amorphous In-Ga oxide (In:Ga = 1:2), O atom (bonded to 2 In and 1 Ga; 2.92 Å from the defect) at an O vacancy holding one H (charge -1; as H on metal; the missing O was bonded to 3 Ga; nearest metals Ga at 1.6 Å, In at 2.2 Å, Ga at 2.3 Å, Ga at 2.9 Å and Ga at 3.4 Å)
functional: r2SCAN meta-GGA
remark: such values missed their lab check; a learned potential made the glass; metals trap two of the electrons, and in HSE06 such forms are almost never as stable as charge +1
¹⁷O NMR quadrupolar coupling parameter C_Q: -3.88 MHz
EFG asymmetry parameter η: 0.65